Crystal & Symmetry & Case & Theory & Remark & Result \\
\hline
product complex of the gas-phase reaction Ru(cyclo[CHCHCHCHN])(EtCp) + Si(O)(OSiH3)3 → Ru(cyclo[C(CHCH3)CHCHCHCH])(cyclo[CHCHCHCHN]) + Si(OH)(OSiH3)3 & - & doublet; second reactant: a molecular model of a non-bridging oxygen, which is an Si-O radical; surface modeled: silica & r2SCAN-D4//ωB97X-D3(BJ) & not checked against measurements & ΔH(298 K) relative to separated reactants -199.6 kJ mol⁻¹ \\
diamond-cubic Ge & Fd-3m & interstitial C, at the measured lattice, charge +1, spin 1/2, about C2v symmetry, nucleus: Ge with 4 Ge at 2.43 to 2.45 Å, 7.04 Å from the atom with the most spin, mean of 4 alike & r2SCAN on HSE06 geometries & the isotropic part lacks core polarization & ⁷³Ge isotropic HF parameter a -1.54 MHz; b(⁷³Ge) (hyperfine tensor with A∥ = a + 2b) -0.16 MHz \\
adsorbate-free Co(0001) & - & Si atom (bonded to 2 H, and to 3 Co of the surface; one of 2 alike) of intact adsorbed Si2H6, θ = 1.19 nm⁻² & r2SCAN ΔSCF on r2SCAN+rVV10 geometries & not checked against measurements; partly dissociated, with a bond stretched by over 18%; at best metastable, as a reacted form is lower & Si 2p3/2 CLS (reference: Si bonded to 3 H and Si in Si$_{2}$H$_{6}$ gas, adsorbate-free surface WF added) -1.75 eV; Si 2p3/2 BE shift due to initial-state effects (reference: Si attached to 3 H and one other Si in an isolated Si$_{2}$H$_{6}$ molecule, after addition of the work function of the surface without adsorbate) 1.44 eV; screening contribution to the Si 2p3/2 binding energy shift with respect to Si bound to 3 H and Si in gaseous Si$_{2}$H$_{6}$ (adsorbate-free surface work function added) -3.19 eV \\
corundum (alumina) & - & platinum at the aluminum position, q = +1 & r2SCAN + T-matrix & not checked against measurements; the defect's scattering is probably a little low; a charged defect's resonance can depend on the cell's size & lowest resonance frequency of phonon scattering from scattering phase shifts, sharp and broad resonances alike 4.8 THz \\
niobium nitride Nb$_{4}$N$_{3}$ & I4/mmm & titanium at the niobium position, lowest-energy inequivalent site & PBEsol on r2SCAN geometries & not checked against measurements & solution energy of Ti relative to bulk Ti and bulk Nb -1.15 eV \\
an intermediate of the gas-phase ligand exchange IrCl3 + SiH2Cl2 → IrHCl2 + SiHCl3 & - & triplet, whose only reacting bonds are the old Ir-Cl and the new Ir-H & PW6B95-D3(BJ)//ωB97X-D3(BJ) & not checked against measurements; a run didn't converge; strong spin-orbit coupling is left out & ΔH(298 K) relative to separated reactants -103.7 kJ mol⁻¹ \\
unsupported 5-cation-layer slab model of the (111) surface of cubic fluorite CeO$_{2}$ (Fm-3m) & - & pristine surfaces, ε$_{biaxial}$ = +2% & one-shot HSE06 on r2SCAN+rVV10 orbitals and geometries & not checked against measurements; the k-mesh can miss a band edge & ionisation energy I (mean of top and bottom faces) 6.95 eV \\
diamond cubic silicon & Fd$\bar{3}$m & substitutional tellurium dopant paired with a substitutional aluminum dopant, charge 0, spin 1/2, about C3v symmetry, nucleus: Te with 3 Si at 2.62 Å and 1 Al at 2.69 Å, part of the defect, 2.62 Å from the atom with the most spin & r2SCAN on HSE06 geometries & the cell is far too small for this state; the isotropic part lacks core polarization; in a test radical the isotropic part was over 25% off the all-electron value & isotropic hyperfine constant a$_{iso}$ of tellurium-125 -2272 MHz; anisotropic ¹²⁵Te hyperfine constant b (A∥ = a + 2b) -36.3 MHz \\